DFT results

According to HISS, a (010) slab of orthorhombic Bi2O3 (bismuth(III) oxide) (Pbcn) (7.8 Å slab) has an electron affinity of 1.79 eV.
According to LDA, a substitutional Br impurity at the Cl site in a sheet of Li2HfCl6 (lithium hafnium chloride) (1-in-24 replacement) has an electron affinity of 4.21 eV.